First-principles data

Formula; Space group; Functional; Result
tetragonal Zr2Ni2InSb; P-4m2, no. 115; r2SCAN+rVV10, averaged at 300 K; average hole effective mass 0.25 m₀
orthorhombic HfSnO4; P2_12_12, no. 18; a calculation of effective masses (r2SCAN on HSE06's structure, without spin-orbit coupling); "average hole effective mass 5.07 m₀; electron density-of-states effective mass 0.40 m₀; smallest principal value of the conduction-band effective mass tensor 0.40 m₀; heaviest principal electron mass 0.42 m₀; interband spacing to the next-higher band at the electron band edge 1.73 eV; density of states effective mass of holes m_dh 8.80 m₀"
LiBeSb; P63mc; r2SCAN, averaged at 300 K; average hole effective mass 0.24 m₀
rhombohedral K2LuScS4; R-3m, no. 166; a calculation of effective masses (r2SCAN on HSE06's structure, without spin-orbit coupling); "average hole effective mass 0.86 m₀; electron density-of-states effective mass 2.56 m₀; smallest principal value of the conduction-band effective mass tensor 0.76 m₀; heaviest principal electron mass 3.11 m₀; interband spacing to the next-higher band at the electron band edge 0.59 eV; density of states effective mass of holes m_dh 1.76 m₀"
rhombohedral NaSeH; R3m, no. 160; r2SCAN+rVV10, averaged at 300 K; average hole effective mass 1.09 m₀
orthorhombic BiCl3 (bismuth(III) chloride); Cmcm, no. 63; r2SCAN, averaged at 300 K; average hole effective mass 1.91 m₀
FeOsP8; C2; r2SCAN, averaged at 300 K; average hole effective mass 0.58 m₀
calcium ferrite-type strontium scandate; -; r2SCAN, averaged at 300 K; average hole effective mass 2.41 m₀
orthorhombic Cu2SO4 (dicopper sulfate); Fddd, no. 70; r2SCAN+D4, averaged at 300 K; average hole effective mass 3.48 m₀
ThTeO5; Immm; r2SCAN, averaged at 300 K; average hole effective mass 3.53 m₀
trigonal TlPb2Nb3O10; P3m1, no. 156; r2SCAN, averaged at 300 K; average hole effective mass 41.03 m₀
monoclinic BiSbI4Cl2; Cm, no. 8; r2SCAN+D4, averaged at 300 K; average hole effective mass 1.23 m₀